First-principles data

With HISS, we obtain for S on O's site in monoclinic HfO2 (P21/c) (on the O site with 3 Hf neighbours at a mean 2.08 Å, net spin 0 μB at charge +6 and 1 μB at charge +5, in a metastable form at charge +6) (remark: it has rearranged away from the named sites; the same atoms are lower as another defect; one charge is never the lowest (negative U); an unsure charge correction; this method missed its lab check) a transition level above valence band (+6/+5) of 1.65 eV and a transition level below conduction band (+6/+5) of 4.92 eV.
Calculations on the Co interstitial in C40 MoSi$_{2}$ with HSE06 + a hydrogenic model with r2SCAN's band mass (remark: an unsure finite-size correction; a lower state may be missing; less sure for a partly filled d or f shell; this method missed its lab check) yield a transition level above valence band (0/-1) of 0.00 eV and a transition level below conduction band (0/-1) of 0.54 eV.
Calculations on a substitutional Ge impurity at the Zn site in zincblende ZnS (energetically preferred configuration in each charge state) with HSE06 (remark: not checked against measurements) yield a transition level above valence band (+2/+1) of 1.65 eV, a pressure coefficient of the transition level's height above the valence band (+2/+1) of -1 meV/GPa and a pressure coefficient of the transition level's depth below the conduction band (+2/+1) of 64 meV/GPa.
Calculations on a defect pair of a substitutional Sb impurity at the Si site and the H interstitial in zincblende SiGe (atomically ordered alloy, net magnetization 0 μB/cell (q = +2), 1 μB/cell (q = +1), metastable structure at q = +1) with r²SCAN (remark: one charge is never the lowest (negative U); the pair isn't bound at some charges; this method missed its lab check) yield a transition level above valence band (+2/+1) of 0.30 eV and a transition level below conduction band (+2/+1) of 0.48 eV.
With r2SCAN+rVV10+SOC, we obtain for W-site Fe in free-standing 2H-WSe$_{2}$ single layer (remark: such values missed their lab check) a transition level above valence band (-1/-2) of 1.77 eV, a transition level below conduction band (-1/-2) of -0.36 eV and a transition level relative to the vacuum level (-1/-2) of -3.32 eV.
With r2SCAN with HSE06 band edges, we obtain for a substitutional B impurity at the F site in rhombohedral YOF (remark: an unsure finite-size correction; the host's gap may be too narrow) a transition level above valence band (+4/+2) of 4.00 eV and a transition level below conduction band (+4/+2) of 2.64 eV.
Calculations on a substitutional Ca impurity at the C site in 4H-SiC (Wyckoff 2b site, 4-fold coordinated by Si, mean neighbour distance 1.88 Å) with G0W0 from r2SCAN + r2SCAN relaxation energies (remark: the host's gap may be too narrow; not converged with the cell's size; not checked against measurements) yield a transition level above valence band (+2/+1) of 1.72 eV, a transition level above valence band (+1/0) of 2.21 eV and a transition level above valence band (0/-1) of 2.58 eV.
With dielectric-dependent range-separated hybrid r2SCAN, we obtain for V_Sn in free-standing monolayer SnSe (puckered) (remark: depends on the cell's size; one charge is never the lowest in HSE06 (negative U); an unsure charge correction; a charge is only barely stable; such values missed their lab check) a transition level above valence band (+2/+1) of 0.15 eV, a transition level below conduction band (+2/+1) of 2.04 eV and a transition level relative to the vacuum level (+2/+1) of -4.93 eV.
Calculations on the Pt interstitial in alpha-quartz SiO$_{2}$ (#154) (net spin moment: 0 μB for charge +2, 1 μB for charge +1) with HISS (remark: this method missed its lab check) yield a transition level above valence band (+2/+1) of 2.61 eV and a transition level below conduction band (+2/+1) of 6.36 eV.
Calculations on one extra Ru atom in porous carbon-doped silicon oxide (SiCOH) with two methyl groups for each three Si (ground-state site in each structural model, averaged over models) with r2SCAN+rVV10 on r2SCAN geometries (remark: not checked against measurements; the glass is a bond-switching model) yield a transition level above valence band (+2/+1) of 0.92 eV, a transition level above valence band (+1/0) of 2.52 eV and a transition level above valence band (0/-1) of 4.86 eV.
Calculations on interstitial Fe in HfZrO4 (P-1) (an ordered alloy) with r2SCAN with HSE06 band edges (remark: a lower state may be missing; less sure for a partly filled d or f shell; the host's gap may be too narrow) yield a transition level above valence band (0/-1) of 4.53 eV and a transition level below conduction band (0/-1) of 0.85 eV.
With r2SCAN with HSE06 band edges, we obtain for a substitutional Br impurity at the O site in alpha-Al$_{2}$O$_{3}$ (#167) (remark: the carriers may be the host's own; a charge may not be stable; the host's gap may be too narrow; this method missed its lab check) a transition level above valence band (+2/+1) of 0.55 eV and a transition level below conduction band (+2/+1) of 7.56 eV.